Computed values

FrVTe2 [C2/c, No. 15], (100) surface, 11.3 Å thin film by HSE06 -> work function 4.36 eV
TiTa2WN4 [P3m1, No. 156], (11-20) surface, 5.8 Å thin film by HSE06 -> work function 4.46 eV
ScRuCoP2 [I-4m2, No. 119], (100) surface, 7.6 Å thin film by PBEsol -> work function 4.49 eV
AuAg4Zn4 [I4/mmm, No. 139], (110) surface, 6.2 Å thin film by AM05 (remark: doubtful) -> work function 4.15 eV
YAlSi [I41md], (110) surface, 4.3 Å film by r2SCAN+SOC -> work function 3.79 eV
ordered CaMg1.5Zn0.5 [P6_3/mmc, No. 194], (10-10) surface, 10.6 Å thin film by HSE06 -> work function 3.19 eV
Y2PtAl [P4/mmm, No. 123], (110) surface, 12.5 Å thin film by LDA -> work function 3.78 eV
Ca2Cu4SiGe [P-3m1, No. 164], (10-10) surface, 10.6 Å thin film by r2SCAN-L -> work function 3.46 eV
Hf2TlC [P6_3/mmc, No. 194], (10-10) surface, 5.7 Å thin film by PBEsol -> work function 4.04 eV
MgAg2In [Fm-3m], (110) surface, 9.4 Å film by r2SCAN -> work function 4.24 eV
Zr8Sn [I4/mmm, No. 139], (110) surface, 20.4 Å thin film by r2SCAN -> work function 3.97 eV
Ag4Sn [I4/m, No. 87], (101) surface, 10.6 Å thin film by r2SCAN+D3(BJ)+SOC (remark: doubtful) -> work function 4.09 eV
CrRh [Cmmm], (100) surface, 5.7 Å film by vdW-DF-C09 -> work function 4.63 eV
SrCa2Ga [P4/mmm, No. 123], (110) surface, 5.3 Å thin film by r2SCAN -> work function 2.74 eV
La2Rh, (11-20) thin film, around 8 Å in thickness by PBEsol -> work function 3.01 eV
Sn2Se3 [R-3c, No. 167], (10-11) surface, 8.7 Å thin film by r2SCAN -> work function 5.28 eV